First-principles data

HSE06 hybrid DFT run on rhombohedral Ba3MgC4N8 [R-3m, no. 166] (remark: doubtful: the cell and its end members may not have kept one structure) finished: enthalpy of mixing ΔH_mix from the R-3m end members MgCN2 and BaCN2 = 82.50 meV/atom
revTPSS run on rhombohedral BaMg3C4N8 [R-3m, no. 166] (remark: doubtful: it includes the strain energy of another functional's geometry) finished: enthalpy of mixing ΔH_mix from the R-3m end members MgCN2 and BaCN2 = 108.0 meV/atom